DFT results

Compound, Space group, System, Method, Remark, Result
ordered Ge0.5Sn0.5PbC, P3m1, -, LDA, -, DOS within ~0.2 eV of E_F 0.422 states/eV per atom
Ca2PtAuP2, P-6m2, +4.5% biaxial strain in the (001) plane, HISS+SOC, -, calculated electronic band gap 0.00 eV
ordered Ge0.75Sn0.25O2, Pmmm, -, r²SCAN, -, calculated minimum vertical band gap 1.866 eV
Cu2HgSnSTe3, Cm, -, r²SCAN, -, unit-cell parameter a 8.603 Å; b lattice parameter 8.627 Å; unit-cell edge length c 7.347 Å; crystallographic density D_x 6.420 g/cm^3; nearest-neighbor distance averaged over all atoms 2.476 Å; cell angle beta (conventional cell) 125.2 deg
CuZn2WAs4, I-42m, -, MACE-MPA-0 (machine-learned potential), -, bulk modulus B 66 GPa
BaPdSn, P63/mmc, on the lattice of BaCuSn, GGA-PBEsol, -, DOS within ~0.2 eV of E_F 0.957 states/eV per atom; orientationally averaged unscreened plasma frequency 4.388 eV; basal-plane Drude plasma energy ħω_p 5.124 eV; Drude plasma energy ħω_p along the c axis 2.294 eV; ρ_0λ averaged over transport directions 14.26 10⁻¹⁶ Ω m²; ρλ figure of merit for basal-plane transport 11.68 10⁻¹⁶ Ω m²
Mo2Si, I4/mmm, -, r²SCAN, -, phonon-limited basal-plane resistivity at 300 K 38.83 μΩ cm; ρ_ph(300 K) along c 38.26 μΩ cm; λ_ep 0.919; electronic mean free path at T = 300 K 2.881 nm
CoPt2Si6, P-3m1, -, TM, -, mean atomic volume 14.6 A^3/atom
SrSn2, P-3m1, -, PET-MAD-S 1.6 (machine-learned potential), without LO-TO splitting, highest phonon wavenumber at q = 0 (without LO–TO splitting) 163 1/cm
Cu2In, C2/c, +2.4% biaxial strain in the (010) plane, HSE12s, -, DOS within ~0.2 eV of E_F 0.247 states/eV per atom; ΔE vs. the undeformed cell 6.898 meV per atom; mean in-plane stress (negative in compression) 3.031 GPa
Co3CuAl2, P4mm, -, GGA-PBEsol, -, transverse acoustic velocity v_T in polycrystalline form 3.502 km/s; Debye temperature (elastic) 517.6 K
K4CdAs2, R-3m, at 2 GPa, optB88-vdW, -, calculated electronic band gap 0.76 eV